Simulation summary

Formula & Case & Method & Remark & NQCC C_Q for Ga-71 [MHz] & Asymmetry parameter of the nuclear quadrupole interaction \\
\hline
amorphous InGaZnO4 of low density (5.24 g/cm³) & Ga atom (bonded to 4 O; 2.57 Å from the defect) at interstitial H (charge -1; as a hydroxyl; nearest metals Ga at 2.6 Å, In at 2.7 Å, In at 2.7 Å, In at 2.9 Å and Zn at 3.0 Å) & r2SCAN meta-GGA & such values missed their lab check; a learned potential made the glass; metals trap two of the electrons, and in HSE06 such forms are almost never as stable as charge +1; includes a lasting rearrangement of the glass & -14.0 & 0.27 \\